First-principles data

We ran PET-MAD-S 1.6 (machine-learned potential) on ordered Be2Zn3Se1.5S0.5Te3 in Pm, #6 and found that its Debye temperature Θ_D from the average sound velocity is 266.2 K.
When BaSrTiPbO6 in Pmm2, #25 is calculated with DFT-PBE (remark: doubtful), the Debye temperature Θ_D from the average sound velocity is 371.5 K.
We ran PET-MAD-S 1.6 (machine-learned potential) on GaAuS3 in Cc, #9 and found that its Debye temperature Θ_D from the average sound velocity is 224.1 K.
When ScIn2Al3N6 in Cm, #8 is calculated with PET-OMat-S (machine-learned potential), the Debye temperature Θ_D from the average sound velocity is 556.2 K.
We ran DFT-PBE on ordered Mg0.5Zn0.5O in P4/mmm, #123 and found that its Debye temperature Θ_D from the average sound velocity is 641.3 K.
When ordered Ba0.5Sr0.25Ca0.25TiO3 in I4/mmm, #139 is calculated with rigid-ion Morse (force field), the Debye temperature Θ_D from the average sound velocity is 586.2 K.
We ran DFT-PBE on AuCuSb2 in P-3m1 and found that its Debye temperature Θ_D from the average sound velocity is 174.7 K.
When HfMoN2 in P-6m2, #187 is calculated with DFT-PBEsol, the Debye temperature Θ_D from the average sound velocity is 508.6 K.
When ordered LiBr0.25Cl0.75 in Pm-3m, #221 is calculated with PET-MAD-S 1.6 (machine-learned potential), the Debye temperature Θ_D from the average sound velocity is 370.4 K.
We ran PET-OMAD-S (machine-learned potential) on ordered GaP0.5As0.5 in Pmn21, #31 and found that its Debye temperature Θ_D from the average sound velocity is 350.3 K.
When Ti3NbC4 in Pm-3m, #221 is calculated with MACE-MPA-0 (machine-learned potential), the Debye temperature Θ_D from the average sound velocity is 901.0 K.
When CoNiP2 in Pmma, #51 is calculated with PET-OMat-S (machine-learned potential), the Debye temperature Θ_D from the average sound velocity is 495.6 K.
We ran PET-OMat-S (machine-learned potential) on Ga2Al4As3Sb3 in Pm, #6 and found that its Debye temperature Θ_D from the average sound velocity is 300.4 K.
When BaSrTiSnO6 in Pmmm, #47 is calculated with rigid-ion Morse (force field), the Debye temperature Θ_D from the average sound velocity is 538.3 K.
When ordered Sc0.25Al0.75N in Pm-3m, #221 is calculated with PET-OMAD-S+D3(BJ) (machine-learned potential), the Debye temperature Θ_D from the average sound velocity is 1092 K.
When ordered In0.5Ga0.5AlO3 in Cm, #8 is calculated with SevenNet-l3i5 (machine-learned potential), the Debye temperature Θ_D from the average sound velocity is 557.2 K.
We ran MACE-MPA-0 (machine-learned potential) on Ba3CdO4 in Pm-3m, #221 and found that its Debye temperature Θ_D from the average sound velocity is 293.7 K.
We ran PET-OMat-S (machine-learned potential) on Li2CuMo2O8 in P-1, #2 and found that its Debye temperature Θ_D from the average sound velocity is 447.2 K.
We ran PET-MAD-S 1.6 (machine-learned potential) on Sc3Al2N5 in C2/m and found that its Debye temperature Θ_D from the average sound velocity is 958.0 K.
We ran PET-MAD-S 1.6 (machine-learned potential) on NaAgSc2Te2Se2 in P4/mmm and found that its Debye temperature Θ_D from the average sound velocity is 281.2 K.
We ran MACE-MPA-0+D3(BJ) (machine-learned potential) on SnGe2S6 in C2, #5 and found that its Debye temperature Θ_D from the average sound velocity is 235.2 K.
We ran PET-OMAD-S (machine-learned potential) on WSnTe2Se2 in P-1, #2 and found that its Debye temperature Θ_D from the average sound velocity is 159.2 K.
We ran MEAM (force field) on Cu3Ni in Pm-3m, #221 and found that its Debye temperature Θ_D from the average sound velocity is 385.2 K.
When MnIrB4 in Pmm2, #25 is calculated with DFT-PBE, the Debye temperature Θ_D from the average sound velocity is 650.9 K.